{"compound": "β-Si3N4(0001) surface with 6.0 OH groups and 6.0 NH groups per nm²", "system": "etch step (*N)2SiF2 + HF(g) + NH3(g) → (*N)SiF3 + *NH + NH3(g) (HF breaking the Si-N back bond, with NH3 as the proton's relay; once the site has reacted with 1 HF; the site also has a dative bond to *NH2), supercell cross-section 1.50 nm²", "method": "r²SCAN+rVV10", "remark": "this method missed its lab check on barriers; a higher saddle may lie on the way; a lower adsorbed state, with the proton already passed, may exist; a lower path may exist; a proton is already shared or passed in the adsorbed state; the saddle covers only a later part of the step; the surface is metastable, as it has a lower form", "reaction barrier measured from the adsorbed initial state [eV]": 1.68}
{"compound": "Si(110) surface with all other surface sites capped by H", "system": "reaction Cl* + H* → HCl(g) (recombinative desorption) at two bonded surface atoms (Si-Cl and Si-H), periodic surface cell, 1.25 nm²", "method": "RPBE//r²SCAN+rVV10", "remark": "r2SCAN+rVV10 missed its lab check on barriers", "energy barrier [eV]": 2.55, "ΔE‡_rev (adsorbed products) [eV]": 0.02, "overall kinetic barrier for reaction and desorption (largest cumulative climb between any state and a later one) [eV]": 2.55}